Computed values

tetragonal (P42/nmc) phase of HfO<sub>2</sub> doped with Ba on 3.12% of cation sites, with 1.56% of the O sites vacant for charge compensation, +1% biaxial strain relative to the polar phase's (111) plane, lowest-energy orientation for this phase, one Hf<sub>31</sub>BaO<sub>63</sub> SQS cell | r2SCAN+rVV10 (remark: this method missed its lab check; the tetragonal cell is distorted, and is tetragonal only on average) | tr(ε^S)/3 (static, relative) 31.4 | zero-frequency out-of-plane permittivity, strain-clamped, with the fourfold axis roughly 55° from the film normal 26.3 | smallest eigenvalue of the static ε<sub>r</sub> tensor at zero strain change 25.8 | intermediate principal static dielectric constant at constant strain 28.3 | maximum principal value of the clamped static dielectric tensor (constant strain) 40.1
NiSi (nickel monosilicide) [Pnma], freestanding (100) thin film (t = 0.77 nm), atomic layers: 12, termination: Si on Ni (both faces), unrelaxed first interlayer spacing: 0.87 Å, temperature: 300 K, current direction: [010] | RPBE on rescaled r2SCAN geometries (remark: not checked against measurements) | ballistic electrical conductance per unit width with a rigid -0.2 eV shift of the Fermi level 7.88 G₀/nm | ballistic electrical conductance per unit width with a rigid -0.1 eV shift of the Fermi level 7.02 G₀/nm | ballistic electrical conductance per unit width with a rigid +0.1 eV shift of the Fermi level 5.95 G₀/nm | ballistic electrical conductance per unit width with a rigid +0.2 eV shift of the Fermi level 5.73 G₀/nm
amorphous Al<sub>2</sub>O<sub>3</sub> surface with an OH density of 7.2 nm⁻², tetrakis(dimethylamido)molybdenum adsorbed on a full inhibitor layer of aniline (bound by aniline + OH* → C6H6N* + H2O; 4.5 per nm²), 1.11 nm² slab cell, gas phase at 10 Pa | transition-state theory on r2SCAN+rVV10 (remark: not checked against measurements; one patch of a glass that a learned potential made; the slab has a lower form; with estimated vibrations) | log₁₀ of the equilibrium fractional surface coverage of the undissociated molecule at 250 °C, reactions excluded -9.2
Br⁻ production by DEA to gas-phase IrBr<sub>3</sub> with IrBr<sub>2</sub> as the neutral fragment | r2SCAN-D4//ωB97X-D3(BJ) (remark: not checked against measurements) | reaction threshold energy from thermochemistry at 0 K -1.00 eV
alpha-quartz silicon dioxide, osmium dopant on a silicon site, lowest-energy configuration for each charge state | HSE06 (remark: not checked against measurements) | relaxation volume at charge +1, Fermi level at the top of the valence band 5.6 Å3 | Ω<sub>rel</sub> for q = +1 with E<sub>F</sub> at the conduction-band minimum 22.4 Å3
low-density amorphous InGaZnO<sub>4</sub> (4.75 g/cm³), Ga atom (bonded to 4 O; 3.69 Å from the defect) at an O vacancy (charge +2; the missing O was bonded to 1 Ga and 2 Zn; nearest metals Ga at 2.5 Å, Zn at 2.8 Å, Zn at 2.9 Å, In at 3.0 Å and Ga at 3.7 Å) | r2SCAN (remark: such values missed their lab check; a learned potential made the glass) | nuclear quadrupole coupling constant C_Q of ⁷¹Ga -19.3 MHz | quadrupolar asymmetry 0.86
Si(100)-(2×1):H,OH with one of each on every dimer and all OH along the same edge of the row, C atom (bonded to 3 H and Al; one of 2 alike) of intact adsorbed AlMe2(OiPr), surface coverage 0.85 nm⁻² | HSE06 ΔSCF on r2SCAN+rVV10 geometries (remark: not checked against measurements) | C 1s binding energy shift relative to C bonded to 3 H and Al in gas-phase AlMe2(OiPr) -2.38 eV
interstitial H in amorphous In-Ga-Zn oxide (In:Ga:Zn = 1:4:1), charge -1, with H bonded to In at 1.90 Å, In at 2.10 Å, and 2.48 Å from the nearest O | r2SCAN (remark: a learned potential made the glass; this method's wavenumbers just missed their lab check) | top harmonic frequency among the H vibrations 1271 cm^-1 | net charge on H by Bader partitioning -0.47 e
gas-phase AlCl₃···Al(C₂H₅)₃ adduct formed prior to ligand exchange to Al(C₂H₅)Cl₂ and Al(C₂H₅)₂Cl, spin-zero state | PW6B95-D3(BJ)//ωB97X-D3(BJ) (remark: not checked against measurements) | enthalpy relative to the separated reactants at 298 K -60.7 kJ mol⁻¹
electron-impact cracking of GaF<sub>3</sub>(CO) gas to GaF<sub>2</sub>(CO)⁺ + F + 2e⁻ | PBE0-D3(BJ)//ωB97X-D3(BJ) (remark: not checked against measurements) | reaction threshold energy from thermochemistry at 0 K 13.39 eV
isolated Mo adatom on Mo(110) biaxially compressed by 1.5% | r2SCAN+rVV10 (remark: this method missed its lab check on metal adatoms) | adsorption energy relative to the free atom (negative = bound) -4.782 eV
gas-phase ion-pair formation e⁻ + Mo(MeCp)(CO)2 → Mo(CO)2⁺ + MeCp⁻ + e⁻ | r2SCAN-D4//ωB97X-D3(BJ) (remark: not checked against measurements) | reaction threshold energy from thermochemistry at 0 K 9.98 eV
fcc copper, interstitial hydrogen diffusion, path: the lowest for long-range travel | PBEsol (remark: this method missed its lab check) | lowest eigenvalue of the saddle-point elastic dipole tensor relative to the orientation-averaged ground state (positive for lattice expansion) -0.5 eV | intermediate principal component of the activation elastic dipole, saddle point minus orientation-averaged ground state (positive if it expands the crystal) 2.2 eV | max. principal value of the migration dipole tensor, transition state minus orientational average of the ground state (> 0 for expansion) 2.2 eV
Si0.5Ge0.5(100)-(2×1), with one H on each dimer atom, then modified (added HF: 4.9 per nm²), recoil ejection of F from the surface, kick along the outward normal to the F atom, which has 1 F-Si bond to the surface and is outermost, 1.22 nm² cell at 0 K | r2SCAN molecular dynamics (remark: not checked against measurements) | outward kinetic energy of escaped fluorine (estimated, 7.923 eV recoil) 0.01 eV | outward kinetic energy of escaped fluorine (estimated, 9.733 eV recoil) 2.33 eV
amorphous In-Ga-Zn oxide (In:Ga:Zn = 2:1:1), O atom (bonded to 2 In and 1 Ga at 1.89 to 2.11 Å), defect-free, quenched sample 6 | HSE06 on r2SCAN geometries (remark: such values missed their lab check; a learned potential made the glass) | electric quadrupole coupling constant C_Q of the O-17 nucleus 4.22 MHz
near-interface N dangling bond back-bonded to two Si for Si<sub>3</sub>N<sub>4</sub> on Si(001), 4.2 Å deep in a-Si<sub>3</sub>N<sub>4</sub>, measured from interface 2 | TASK (remark: one site in one model; one charge is only metastable; the same calculation in HSE06 missed its lab check) | ε(+1/0) − E<sub>VBM</sub>, Si -2.20 eV